Computed values

When the reaction O-Ti(C5Me5)(OMe)2* + O3 → O-Ti(OMe)2(C5Me5O3)* (oxidant's insertion; following O-H* + Ti(C5Me5)(OMe)3 → O-Ti(C5Me5)(OMe)2* + MeOH; the grafted Ti is bonded to one O of the surface) on α-cristobalite SiO2(101) terminated by 4.9 non-geminal single silanol groups per nm² (1.63 nm² cell) is calculated with r2SCAN+rVV10, the newly formed C-O bond length in the product (shorter of two) is 1.46 Å and the r(C-O) of the longer of the two newly formed bonds in the final state is 1.46 Å.